Task: estimate the PBEsol (partly with r2SCAN force constants) + T-matrix and Boltzmann transport result for substitutional Fe on the Si site (FeSi) in 3C-SiC (neutral point defects, number density 1·10²⁰ cm⁻³) (remark: the same calculation in r2SCAN missed its lab check; may not be converged in the phonon mesh; from a small supercell, whose images affect the defect strongly).
Answer: phonon thermal conductivity at 300 K with the defect's mass mismatch but unchanged force constants 305 W m-1 K-1 and lattice thermal conductivity at 300 K with defect scattering from force-constant changes only 373 W m-1 K-1

Task: estimate the r2SCAN + T-matrix and Boltzmann transport result for substitutional Si on the In site (SiIn) in zinc indium gallium oxide (ZnInGaO4) in No. 160 (ordered approximant, 1e20 defects/cc, each with charge +1, excl. free-carrier scattering, directional avg.) (remark: this method missed its lab check on dopants that give free carriers; the defect's scattering is probably a little low; the real, disordered material conducts heat much less well).
Answer: κL (300 K, boundary MFP 20 nm) 5.15 W m-1 K-1, κL (300 K, boundary MFP 100 nm) 8.98 W m-1 K-1 and κL (300 K, boundary MFP 1000 nm) 15.2 W m-1 K-1

Task: estimate the r2SCAN + T-matrix and Boltzmann transport result for a substitutional Cd dopant (CdC) in C in No. 227 (defect conc. 1E20/cm3, q = +1, 3 unpaired e⁻, excl. free-carrier scattering) (remark: this method missed its lab check on dopants that give free carriers; leaves out scattering by the defect's spin or reorientation).
Answer: κL (300 K, boundary MFP 20 nm) 62.2 W m-1 K-1, κL (300 K, boundary MFP 100 nm) 169 W m-1 K-1 and κL (300 K, boundary MFP 1000 nm) 322 W m-1 K-1

Task: estimate the PBEsol (partly with r2SCAN force constants) + T-matrix and Boltzmann transport result for substitutional Na on the In site (NaIn) in bixbyite In2O3 in No. 206 (In site with C2 symmetry, neutral charge state, defect concentration 1 × 10²⁰ cm⁻³) (remark: the same calculation in r2SCAN missed its lab check).
Answer: κL (300 K, boundary MFP 20 nm) 3.12 W m-1 K-1, κL (300 K, boundary MFP 100 nm) 4.90 W m-1 K-1 and κL (300 K, boundary MFP 1000 nm) 7.98 W m-1 K-1